First-principles data

Crystal & Space group & Functional & Polycrystalline transverse sound velocity [km s⁻¹] & ΘD (elastic) [K] \\
\hline
Cs4Au4I7Br5 & Cmm2 & PET-MAD-S 1.6 (machine-learned potential) & 1.087 & 107.0 \\